crystal, symmetry, case, functional, result
orthorhombic ordered PbS0.125Se0.875, Pmmm, "point defect S_i×, calculated in a cell of 32 atoms", r2SCAN meta-GGA, max. displacement of host atoms 0.976 angstrom
(110)-oriented cubic MgNi2Al surface, Fm-3m, 6.2-Å-thick slab, HSE06 hybrid DFT, E_vac − E_F 4.38 eV
(100)-oriented tetragonal Ba2AgSbO6 surface, I4/m, 11.2-Å-thick slab, HSE06 hybrid DFT, calculated direct band gap 1.597 eV
orthorhombic Ru3NiAl4, Pmmm, -, MGGAC, density of states within about 0.4 eV of the Fermi energy 0.471 states/eV per atom
tetragonal BaAu2AlSn, P4/nmm, "point defect Sn_Au× (4-fold site), calculated in a cell of 30 atoms", optB88-vdW, density of states within about 0.4 eV of the Fermi energy 0.446 states/eV per atom
YAlN2, Pna21, "(010) surface, 10.5 Å film", HISS+SOC, calculated bandgap 3.49 eV
tetragonal MnCuIn2, P4/mmm, -, AM05, mean atomic volume 16.4 Å^3/atom
monoclinic Mg4CuGa, C2/c, "point defect Cu_Ga×, calculated in a cell of 24 atoms", r2SCAN meta-GGA, density of states within about 0.4 eV of the Fermi energy 0.352 states/eV per atom
rhombohedral Mn3PtS8, R-3m, "atomically thin sheet, 1-layer-thick film", HISS, effective mass of electrons 0.49 m₀
tetragonal Ti3Ir2Pt, P4/mmm, -, HSE06 hybrid DFT, density of states within about 0.2 eV of the Fermi energy 0.647 states/eV per atom
Ti2GaC MAX phase, -, "point defect Cu_Ga, 12.5% Cu doping", r2SCAN meta-GGA, density of states within about 0.4 eV of the Fermi energy 0.447 states/eV per atom
(11-20)-oriented rhombohedral Ga5NP3As surface, R3m, 3.8-Å-thick slab, r2SCAN meta-GGA, calculated direct band gap 2.536 eV